With r²SCAN+rVV10 on rev-vdW-DF2 geometries, we obtain for an ordered monolayer of the thiol C6HF5S (R-SH → RS* + H*, R = pentafluorophenyl, H* on a surface anion) on clean Cu2O(111) surface (packing density 3.23 molecules/nm², 2 per supercell) (remark: not checked against measurements; a non-stoichiometric surface may be more stable; the molecules pull a cation off the surface, and may etch it) a reaction energy per molecule relative to the uncoated surface and gas-phase molecules (negative = favorable) of -2.46 eV.

Calculations on isolated Mo_ad on Ti(0001) (biaxial tension, ε = 1.5%) with RPBE (remark: not checked against measurements; functionals disagree on its spin) yield a hopping diffusion barrier E_hop along the lowest-barrier direction of 0.163 eV and an adatom–surface atom exchange barrier, Eex of 0.744 eV.

Calculations on a C atom (bonded to 2 C, and to 2 Ru of the surface; one of 2 alike) of intact adsorbed 3-hexyne on (2×2)-O_hcp/Ru(0001) at θ_O = 0.25 (at a coverage of 0.99/nm²) with r²SCAN+rVV10 yield a smallest bonded C–C distance of 1.38 Å, a longest C–C bond of 1.50 Å, a d_min(C_ads–Ru_surf) of 2.06 Å, a longest adsorbate–surface C–Ru bond of 2.20 Å and a height relative to the topmost heavy atom of the surface before adsorption of 0.6 Å.

Calculations on the gas-phase dissociation CClBr → CBr + Cl with r²SCAN-D4//ωB97X-D3(BJ) (remark: not checked against measurements) yield a bond dissociation energy D_0 of 3.42 eV.